{"compound": "reaction HI* → H* + I* on Ru(0001) precovered with 1.9 (Cp) per nm²", "system": "lateral cell area: 1.59 nm²", "method": "harmonic transition-state theory on r2SCAN+rVV10//rev-vdW-DF2", "remark": "the same calculation in rev-vdW-DF2 missed its lab check on clean surfaces' barriers; any barrier to entering the layer is left out", "log10 γ (reaction probability per gas-phase collision with the surface, no blocking by the layer, 300 °C)": 0.0}
{"compound": "surface reaction HCOOH_ads → HCOO_ads + H_ads on Rh(111) with 3.0 × 10¹⁴ cm⁻² of preadsorbed CH2CHCH2", "system": "lateral cell area: 1.01 nm²", "method": "harmonic transition-state theory on rev-vdW-DF2", "remark": "this method missed its lab check on clean surfaces' barriers; any barrier to entering the layer is left out", "log10 γ (reaction probability per gas-phase collision with the surface, no blocking by the layer, 300 °C)": 0.0}